First-principles data

At the r²SCAN level, H interstitial near SiO2 on both polar faces of Al0.25Ga0.75N (2.4 Å into the amorphous SiO2 from interface 1, the metal face, (0001), of Al0.25Ga0.75N against SiO2, bonded to 1 O at charge +1, bonded to 1 Al + 1 Si at charge -1, Fermi level at the VBM of Al0.25Ga0.75N, against H2 molecules) (remark: one site in one model; its depth differs with its charge; not checked against measurements) shows a ΔHf (q = -1) of 2.38 eV.